First-principles data

Formula  Symmetry  Case  Theory  Result  expt.
B4 ZnO  -  at 4 GPa  DFT (PBEsol)  lattice constant a 3.210 Å; lattice constant c 5.180 Å; density 5.847 g/cm³; mean distance to the nearest neighbour 1.956 Å; shortest distance from Zn to its first shell of neighbours 1.956 Å; longest distance from Zn to its first shell of neighbours 1.963 Å  ZnO (wurtzite, P63mc) at ambient pressure: a = 3.25, c = 5.206 Å (powder, biosynthesised at pH 12, crystallite size about 15 nm, X-ray diffraction); ZnO (zincite, P63mc) at ambient pressure: density = 5.6 g/cm³ (synthetic)
Mg1 Pb1 S2  R3m  at 6 GPa  rev-vdW-DF2  lattice constant a 3.887 Å; lattice constant c 22.88 Å; density 4.920 g/cm³; mean distance to the nearest neighbour 2.461 Å; shortest distance from Pb to its first shell of neighbours 2.699 Å; longest distance from Pb to its first shell of neighbours 2.699 Å  -